DFT results

- ordered Hf₀.₅Zr₀.₅O₂ (No. 7), Mg–Sr defect pair (Mg_Hf–Sr_Hf), ordered alloy: HSE (remark: the host may rearrange around Mg_Hf–Sr_Hf(+2); the host may rearrange around Mg_Hf(+1); a lower state of Mg_Hf(+1) may be missing; the host may rearrange around Sr_Hf(+2)) pair binding energy (Fermi level at the host's own trapped hole's level, positive if bound) 0.88 eV
- (001)-oriented double perovskite WCuSr₂O₆ surface, O termination above 2 Sr and, on the other side, CuWO₄ termination above O: r²SCAN surface energy averaged over both terminations 1.21 J/m^2, E − E_VBM of occupied surface states 0.63 eV, mean tensile surface stress averaged over in-plane directions 1.4 N/m
- CuTb₃SiSe₇ (No. 173), Co-for-Cu substitution (Co_Cu): r2SCAN with HSE06 band edges number of unpaired electrons per defect of charge +1 3, number of unpaired electrons per defect of charge 0 2, number of unpaired electrons per defect of charge -1 1
- beta-InSe (P63/mmc), neutral In vacancy, In-rich: r2SCAN+rVV10 formation enthalpy 2.6 eV
- monoclinic Cu₂SiS₃, P-for-Si substitution (P_Si): DD-RSH-CAM (+/0) thermodynamic transition level above the valence band edge 1.01 eV, (+/0) thermodynamic transition level below the conduction band edge 1.94 eV, (0/-) thermodynamic transition level above the valence band edge 1.34 eV, (0/-) thermodynamic transition level below the conduction band edge 1.61 eV
- SrZnF4 (I41/a), (101) surface, ending in F over Zn: r²SCAN surface energy γ 0.6 J/m^2
- Rb2Zn3S4 (Ibam), (001) surface, ending in half a plane of Rb over 2 S: r²SCAN half the trace of the surface stress tensor (tensile positive) -0.3 N/m
- intermetallic CaMg₂Bi₂ (No. 164), Mg vacancy defect (Vac_Mg): r2SCAN+rVV10 with HSE06 band edges (0/-) thermodynamic transition level above the valence band edge 0.01 eV, (0/-) thermodynamic transition level below the conduction band edge 1.10 eV, (-/2-) thermodynamic transition level above the valence band edge 0.06 eV, (-/2-) thermodynamic transition level below the conduction band edge 1.06 eV
- (011)-oriented Gd₂ZnS₂O₁₄Te₂ surface (No. 2), O termination above a half-occupied layer of S₂O₂, O, O and Gd, from the bulk band edges: r²SCAN CBM depth below vacuum 5.1 eV
- ordered In₀.₇₅Al₀.₂₅N (No. 8), O-for-N substitution (O_N), 2a (0.43, 0, 0.1): r2SCAN with HSE06 band edges (+/0) thermodynamic transition level above the valence band edge 1.40 eV, (+/0) thermodynamic transition level below the conduction band edge 0.01 eV
- (101)-oriented Zn₂OSe surface (No. 122), a half-occupied layer of Zn termination above Se, from the bulk band edges: HSE CBM depth below vacuum 4.6 eV
- Ca2Al2O5 (Ima2), Si on Al's site, site 4b at 0.25 0.57 0.04, in the growth that favours it most: r2SCAN with HSE06 band edges formation energy E_f of the defect with charge +1 for a Fermi level at the top of the valence band -2.73 eV
- chalcopyrite AlLiTe₂, antisite Al on the Li sublattice (Al_Li): r2SCAN+rVV10 with HSE06 band edges emission linewidth at 300 K for hole capture by the +1 charge state 0.40 eV
- Co5Al4Si (P4/mmm), (100) surface, ending in 5 Co over Al4Si: r²SCAN electron work function 4.3 eV
- CuSrSF (No. 129), La-for-Sr substitution (La_Sr): r2SCAN with HSE06 band edges (remark: further charges may be stable) number of unpaired electrons per defect of charge +1 0.00, number of unpaired electrons per defect of charge 0 1
- (001)-oriented intermetallic BaNiSn₃ surface (No. 107), Ni termination above 2 Sn: r²SCAN electron work function 4.6 eV